First-principles data

1. ordered Cd0.6Hg0.4S0.6Se0.4 in C2: PBEsol lowest q = 0 optical phonon frequency ν_opt (minus sign if imaginary) 31.57 cm⁻¹
2. (010)-oriented Hf5C4N surface in Immm, 4.6 Å thick film: r2SCAN avg. NN distance rNN 2.201 Å, extent of the slab's atomic coordinates along the surface normal 2.300 Å, minimum distance between any two atoms 2.163 Å
3. CdAlAsS in R3m: AFQMC cohesive energy Ec 3.407 eV/atom
4. PtZn3 in C2/m, neutral Pt-on-Zn antisite (site 3 of 3), 32-atom cell, Pt-rich: PBEsol E_f -0.99 eV
5. (110)-oriented Zn2ZrSc surface in Fm-3m, 9.3 Å thick film: LDA N(E) within ~0.2 eV of EF 0.923 states/eV per atom
6. Al4PdIr3La2 in P-4m2: r2SCAN N(E) within ~0.4 eV of EF 0.609 states/eV per atom
7. In4AuPd in P4/mmm: LDA N(E) within ~0.4 eV of EF 0.376 states/eV per atom
8. antiperovskite Na3TeH, point defect As_Te, substitution level 1/8: r2SCAN (remark: doubtful) largest on-site spin moment 0.614 μB